First-principles data

MgPdTe4 [P21/c], -0.5% biaxial strain in the (010) plane by GGA-PBEsol → length of lattice vector a 6.684 Å, lattice constant b 6.858 Å, length of lattice vector c 6.865 Å, mass per unit volume 6.766 g/cm3, mean nearest-neighbour (NN) spacing 2.730 Å, shortest center-to-vertex distance in the Te coordination polyhedron 2.662 Å
MoReS$_3$Se [P3m1], (0001)-plane biaxial strain: -3% by PBE+D3(BJ) → length of lattice vector a 3.041 Å, length of lattice vector c 12.62 Å, mass per unit volume 7.515 g/cm3, mean nearest-neighbour (NN) spacing 2.408 Å, shortest center-to-vertex distance in the Re coordination polyhedron 2.358 Å, largest Re–ligand distance in the first coordination shell 2.593 Å